Calculated properties

Calculations on Ti2MnCo3 (R-3m) with r²SCAN yield a magnetic moment of 0.8 μ_B/atom. With r²SCAN, we obtain for Tc2ThB2 (Fddd, orthorhombic) (remark: the magnetic order is undecided) a magnetic moment of 0.1 μ_B/atom. With r²SCAN, we obtain for half-Heusler HfCoSb (F-43m) a magnetic moment of 0.0 μ_B/atom. Calculations on GaRbO2 (I-42d, tetragonal) with HSE yield a magnetic moment of 0.0 μ_B/atom. Calculations on ScBiSr2O6 (P21/c, monoclinic) with r²SCAN yield a magnetic moment of 0.0 μ_B/atom. Calculations on Hg2Ag2SiS5 (P-4, tetragonal) with r²SCAN yield a magnetic moment of 0.0 μ_B/atom. With r²SCAN, we obtain for cubic WNaO3 a magnetic moment of 0.0 μ_B/atom. With r2SCAN+rVV10, we obtain for NbNa3Se4 (P-421c, tetragonal) a magnetic moment of 0.0 μ_B/atom. Calculations on Al2GaSb3 (Imm2, orthorhombic) with r2SCAN+rVV10 yield a magnetic moment of 0.0 μ_B/atom. With r²SCAN, we obtain for KSbO2 (C2/c) a magnetic moment of 0.0 μ_B/atom. Calculations on Nb8KP4Se8 (P-6m2, hexagonal) with r2SCAN+rVV10 yield a magnetic moment of 0.0 μ_B/atom. Calculations on GeSbO7As (P-1, triclinic) with r2SCAN+rVV10 yield a magnetic moment of 0.0 μ_B/atom. With r²SCAN, we obtain for Cd2Ti2N (P-3m1, trigonal) a magnetic moment of 0.0 μ_B/atom. With r²SCAN, we obtain for GaPtNi2 (Cmcm, orthorhombic) (remark: the magnetic order is undecided) a magnetic moment of 0.0 μ_B/atom. Calculations on NiTeO3 (P6322) with r2SCAN+U yield a magnetic moment of 0.0 μ_B/atom. With r2SCAN+rVV10, we obtain for SrAl12Sb6Se10 (I-43m) a magnetic moment of 0.0 μ_B/atom. With r²SCAN, we obtain for PaCuO4 (I4/mcm, tetragonal) a magnetic moment of 0.0 μ_B/atom. With r2SCAN+U, we obtain for Ni13Rh2O16 (R-3m) a magnetic moment of 0.1 μ_B/atom. Calculations on AgTlSe2 (Cmcm, orthorhombic) with r²SCAN yield a magnetic moment of 0.0 μ_B/atom. With GGA-PBEsol, we obtain for Sn3Zr3Li2N (P63/mcm, hexagonal) a magnetic moment of 0.0 μ_B/atom. Calculations on Zr3Hf5As2N8Te2 (P3m1, trigonal) with r²SCAN yield a magnetic moment of 0.0 μ_B/atom. Calculations on BeBaSiO2F4 (P-1, triclinic) with r²SCAN yield a magnetic moment of 0.0 μ_B/atom. Calculations on MoHg3Na2K2S8 (P2, monoclinic) with r2SCAN+rVV10 yield a magnetic moment of 0.0 μ_B/atom. Calculations on defect chalcopyrite zinc indium telluride with GGA-PBEsol yield a magnetic moment of 0.0 μ_B/atom.